Calculated properties

- Sc3NiZn2 (P4/mmm), (110) surface, 9.1 Å film: HSE06 WF 3.74 eV